First-principles data

formula; symmetry; system; theory; remark; result
trigonal Al3Ni2; P-3m1; freestanding nanowire (growth direction [2-1-10], diameter 1.08 nm), 27 atoms per unit cell, composition Al16Ni11; DFT-r2SCAN; -; "average bond length change upon relaxation from the ideal cut -1.0 %; maximum internuclear distance across the wire 9.7 Å"
monoclinic ZrO2; P21/c; Ca on Zr's site next to Cl on O's site, charge -2, spin 1/2, on the O site with 3 Zr at a mean 2.09 Å, about C1 symmetry, nucleus: Zr with 6 O at 2.05 to 2.29 Å and 1 Cl at 2.47 Å, with the most spin; PBEsol on HSE06 geometries; "hardly checked against measurements for such a metal; the orbital term is left out, and may be large; the isotropic part lacks core polarization"; anisotropic component (A∥ − A_iso)/2 of the ⁹¹Zr hyperfine tensor -8.77 MHz
organosilica glass (SiCOH) with equimolar CH3 and Si (model composition Si22C22O33H66); -; reaction Si-CH3 + HBr → Si-Br + CH4 of one molecule with one Si-CH3 bond, at one 1.85 Å bond picked for a low product, with the attacked Si bonded to 2 O and 2 C, and the leaving C to 3 H and 1 Si at angles of 111°, 111° and 112° to the bond, with the molecule beside it, before it reacts; r2SCAN+rVV10; the glass is a bond-switching model; "distance of the departing carbon atom from the attacked silicon atom 1.85 Å; separation between the Si under attack and the incoming molecule's Br 4.23 Å; interatomic distance between the reacting molecule's Br and the migrating H 1.43 Å; d(C_leaving–H_transferred) 4.17 Å"
single Ta atom adsorbed on Pd(100); -; -; transition-state theory on PBEsol; "the same calculation in r2SCAN+rVV10 missed its lab check on barriers; the adatom is metastable, as it's lower once it enters or rearranges the surface"; "single-path hopping rate in the most favorable direction at 25 °C 4.2e-23 s⁻¹; single-path hopping rate in the most favorable direction at 100 °C 4.3e-16 s⁻¹; single-path hopping rate in the most favorable direction at 250 °C 4.2e-08 s⁻¹; single-path hopping rate in the most favorable direction at 400 °C 0.0011 s⁻¹"
pristine Cu(110) after an uptake of 16.7 S atoms nm⁻²; -; recoil ejection of S from the surface, outermost S atom with 4 S-Cu bonds to the surface, recoil along the outward surface normal, 0.72 nm² cell, 0 K; r2SCAN molecular dynamics; not checked against measurements; "est. post-escape outward K.E. of S (recoil energy 5.734 eV) 0.03 eV; est. post-escape outward K.E. of S (recoil energy 7.446 eV) 2.05 eV"
the reaction HCOOH* → CHOH* + O* on Mo(110) precovered with 5.3 I per nm²; -; 1.12 nm² cell; harmonic transition-state theory on rev-vdW-DF2; "this method missed its lab check on clean surfaces' barriers; any barrier to entering the layer is left out"; base-10 logarithm of the reaction probability per incident gas molecule at 300 °C, if not blocked by the layer 0.0
Si4O5N2 (amorphous); -; reaction Si-N + HBr → Si-Br + H-N of one molecule with one Si-N bond, one representative 1.73 Å bond, attacked Si coordinated by 2 O and 2 N, leaving N by 3 Si at 107° and 129° to that bond; r2SCAN+rVV10; "this method missed its lab check on reaction energies; a learned potential made the glass; the attacked bond doesn't fully break"; "ΔG_rxn (25 °C, each gas at 1 bar) 2.02 eV; ΔG_rxn (400 °C, each gas at 1 bar) 2.63 eV; ΔG_rxn (900 °C, each gas at 1 bar) 3.42 eV"
non-crystalline In–Ga–Zn oxide with [In]:[Ga]:[Zn] = 1:3:2; -; "O atom (bonded to 1 In, 1 Ga and 1 Zn; to 1 In, 1 Ga and 2 Zn without the defect; 3.40 Å from the defect) at interstitial H (charge -1; as a hydroxyl; nearest metals Ga at 2.5 Å, Zn at 2.5 Å, Zn at 2.6 Å, Ga at 2.7 Å and In at 2.9 Å)"; DFT-r2SCAN; "not checked against measurements; a learned potential made the glass; metals trap two of the electrons, and in HSE06 such forms are almost never as stable as charge +1; includes a lasting rearrangement of the glass; without the cell's charged background, about 0.2 eV higher per unit of positive charge; with the core hole its sign may differ"; "O 1s binding energy shift in the initial-state approximation, relative to the O mean in the pristine film -0.20 eV; O 1s BE shift (initial state only, same atom, defective minus pristine) 0.11 eV"
non-crystalline In–Ga–Zn oxide with [In]:[Ga]:[Zn] = 2:1:2; -; O atom (bonded to 1 In and 3 Zn at 1.95 to 2.22 Å), quenched, defect-free, sample ID 5; HSE06 on r2SCAN geometries; "such values missed their lab check; a learned potential made the glass"; ¹⁷O quadrupolar coupling constant C_Q -1.45 MHz
regular Si-Si bond with added H and F near the interface of SiO2 on Si0.75Ge0.25(001) strained to Si; -; 1.6 Å from interface 1 on the Si0.75Ge0.25 side; HISS; "one site in one model; shallow levels aren't counted; its depth differs with its charge"; stable charge state for E_F from E_V to E_C in Si0.75Ge0.25 0.00 e
tetragonal (P42/nmc) ZrO2 with Mg on 3.12% of the cation sites and W on 3.12% of the cation sites; -; stress-free, one quasi-random Zr30MgWO64 cell; HSE06 on r2SCAN+rVV10 geometries; the same calculation in r2SCAN+rVV10 missed its lab check; E − E_Pca2_1 16.2 meV per formula unit
monoclinic (P21/c) Hf0.5Zr0.5O2 with N on 3.12% of the anion sites and compensating vacancies on 1.56% of the O sites; -; clamped to the polar phase's (001) plane at -2% biaxial strain, in its own lowest orientation, one quasi-random Hf16Zr16O61N2 cell; r2SCAN+rVV10; -; "V per cation 33.75 Å^3; (σ_xx + σ_yy)/2 with z along the plane normal, tensile positive -10.0 GPa"
Fe(CO)3(PF3)⁺ + CO + 2e⁻ channel in electron ionization of gas-phase Fe(CO)4(PF3); -; -; r2SCAN-D4//ωB97X-D3(BJ); "not checked against measurements; the double hybrid and the other functionals disagree; a ground state's spin is unsure"; thermochemical threshold at 0 K 9.63 eV
W(CO)6 adsorbed on the clean In0.5Ga0.5As(110) surface; -; intact molecule, surface coverage 0.69 nm^-2; r2SCAN+rVV10; the alloy is an ordered stand-in; "Bader charge on the adsorbate (net, positive for electron loss) -0.07 e; vacuum level shift upon adsorption -0.29 eV"
hexagonal La2O3; P-3m1; Al on La's site next to Si on La's site, charge -1, C1 symmetry; DFT-r2SCAN; the structure may be metastable in r2SCAN; "interatomic distance d_Si–O from the defect Si, averaged over 2 adjacent O atoms 1.714 Å; interatomic distance d_Al–O from the defect Al, averaged over 4 adjacent O atoms 1.793 Å; total spin moment m_spin 0 μ_B"
non-crystalline In–Ga–Zn oxide with [In]:[Ga]:[Zn] = 1:3:6; -; "Ga atom (bonded to 4 O; 3.95 Å from the defect) at interstitial H (charge -1; as a hydroxyl; nearest metals Zn at 2.4 Å, In at 2.6 Å, Ga at 2.6 Å, Ga at 2.6 Å and Zn at 2.7 Å)"; HSE06 on r2SCAN geometries; "such values missed their lab check; a learned potential made the glass; metals trap two of the electrons, and in HSE06 such forms are almost never as stable as charge +1"; ⁷¹Ga quadrupolar coupling constant C_Q 16.6 MHz